Calculated properties

Calculations on a missing Zn atom paired with a H interstitial in zincite (zinc oxide) (charge 0, spin 1/2, about C1 symmetry, nucleus: Zn with 4 O at 1.94 to 2.00 Å, 2.0 Å from the atom with the most spin, the higher in isotropic coupling's size of 2 such) with DD-PBE0 on HSE06 geometries (remark: the isotropic part lacks core polarization) yield a ⁶⁷Zn Fermi contact parameter a of -19.8 MHz and a Zn-67 anisotropic HFCC A_dip (A∥ = A_iso + 2A_dip) of -2.02 MHz.
Calculations on vanadium (V, which isn't a vacancy) on Ga's site in InGaZnO4 (P2/m) (Ga and Zn ordered in rows, charge +1, spin 1/2, about Cs symmetry, nucleus: Zn with 4 O at 1.96 to 2.02 Å, 3.25 Å from the atom with the most spin, mean of 2 alike) with r2SCAN on HSE06 geometries (remark: the isotropic part lacks core polarization) yield a ⁶⁷Zn Fermi contact parameter a of 8.34 MHz and a Zn-67 anisotropic HFCC A_dip (A∥ = A_iso + 2A_dip) of 0.25 MHz.
Calculations on a Zn atom occupying a Si lattice site in disilicon dinitride oxide (Si2N2O) (Cmc2_1, No. 36) (charge +1, spin 3/2, about C1 symmetry, nucleus: Zn with 1 O at 1.81 Å and 3 N at 1.92 to 1.97 Å, part of the defect, 1.97 Å from the atom with the most spin) with r2SCAN on HSE06 geometries (remark: not fully relaxed; the isotropic part lacks core polarization) yield a ⁶⁷Zn Fermi contact parameter a of -20.0 MHz and a Zn-67 anisotropic HFCC A_dip (A∥ = A_iso + 2A_dip) of 2.40 MHz.
With PBEsol on HSE06 geometries, we obtain for Zn on Si's site in diamond cubic Si (Fd-3m) (charge -1, spin 1/2, about Cs symmetry, nucleus: Zn with 4 Si at 2.35 to 2.50 Å, part of the defect, 2.5 Å from the atom with the most spin) (remark: the isotropic part lacks core polarization) a ⁶⁷Zn Fermi contact parameter a of -1.70 MHz and a Zn-67 anisotropic HFCC A_dip (A∥ = A_iso + 2A_dip) of 7.75 MHz.